{"compound": "LiTlZrF6", "space_group": "P312", "method": "DFT-PBEsol", "electron effective mass [electron masses]": 1.26}
{"compound": "Mg₃PbSeTe₃", "space_group": "P3m1, #156", "method": "DFT (r2SCAN)", "electron effective mass [electron masses]": 0.79}
{"compound": "InGeTe3", "space_group": "P-31m", "method": "HSE06+D3(BJ)", "electron effective mass [electron masses]": 0.31}
{"compound": "In₄SiGe₃O₁₄", "space_group": "R-3m, #166", "method": "DFT (r2SCAN)", "electron effective mass [electron masses]": 0.24}